Calculated properties

alpha-Al2O3, Os_Al, charge -2, spin 1/2, about C1 symmetry, nucleus: Al with 6 O at 1.79 to 2.15 Å, 2.59 Å from the atom with the most spin | HSE (remark: this charge is never the stable one) | quadrupole coupling eQVzz/h of ²⁷Al -3.42 MHz | field-gradient asymmetry η 0.43 | net spin on the atom (in its Voronoi cell) 0.021 electrons | net s spin on the atom (in its PAW sphere) 0.003 electrons | net p spin on the atom (in its PAW sphere) 0.002 electrons | net d spin on the atom (in its PAW sphere) 0.002 electrons
2H-AlN, Pd_Al, charge +2, spin 1/2, about Cs symmetry, nucleus: Al with 4 N at 1.87 to 1.96 Å, 3.21 Å from the atom with the most spin, mean of 2 alike | HSE | quadrupole coupling eQVzz/h of ²⁷Al 6.37 MHz | field-gradient asymmetry η 0.42 | net spin on the atom (in its Voronoi cell) 0.002 electrons | net p spin on the atom (in its PAW sphere) 0.001 electrons